Simulation summary

PBE gives HfGeO4 (Pc) a ρ_calc of 8.149 g/cm³, a mean nearest-neighbor separation of 1.886 Å, a cell length a of 4.881 Å, a unit-cell parameter b of 4.949 Å, a cell parameter along the c axis of 5.350 Å and a lattice parameter β (conventional cell) of 96.45 °.